First-principles data

At the MACE-MPA-0+D3(BJ) (machine-learned potential) level, YGaAl2O6 [R3] shows a formation enthalpy of -3.00 eV per atom.

At the GGA-PBEsol level, TaNbW2Te8 [Pm] shows an average volume per atom of 25.0 Å3/atom.

According to GGA-PBE, a 2D sheet of Sb4AsTe4Br (remark: doubtful) has an ionisation energy of 5.22 eV.

According to optB88-vdW, Nb (niobium metal) (remark: doubtful) has an electronic DOS in a window of about ±0.4 eV centered on the Fermi energy of 1.412 states/eV per atom.

According to rVV10, Y2InCu [P4/mmm] has an average volume per atom of 24.5 Å3/atom.

According to r2SCAN+D3(BJ), a neutral lithium interstitial (Li_i) in GaAl2PAs2 [P3m1] (24-atom cell, from the pure elements) (remark: doubtful: it includes the strain energy of another functional's geometry) has an E_form of 0.48 eV.

At the GGA-PBEsol level, HfZrSiO6 [P1] shows a formation enthalpy of -3.13 eV per atom.

According to GGA-PBE, the (100) face of LiCuIn4 [I422] (13.5 Å film) has a surface formation energy of 0.50 J/m2.

At the SevenNet-l3i5+D3(BJ) (machine-learned potential) level, FeSi-type cobalt monogermanide shows a formation enthalpy of -0.33 eV per atom.

According to GGA-PBEsol, NiCu5 [C2/m] has a shortest interatomic contact of 2.489 Å.

At the optB88-vdW level, the (010) surface of CuInSSe [Cc] (12.2 Å film) (remark: doubtful: it includes the strain energy of another functional's geometry) shows a surface formation energy of 0.54 J/m2.

According to GGA-PBEsol, the (010) face of Hg2Zn3S4Se [Imm2] (4.0 Å film) has a surface formation energy of 0.29 J/m2.